First-principles data

* Mg3Y3IrPt2 (space group P-62m), (10-10) surface, 12.6 Å film: SG4 (remark: doubtful: it includes the strain energy of another functional's geometry) specific surface energy 1.31 J/m^2
* Y4SiAs2Se (100) surface (space group I-4m2), 8.6 Å slab: LDA (remark: doubtful: it includes the strain energy of another functional's geometry) specific surface energy 0.92 J/m^2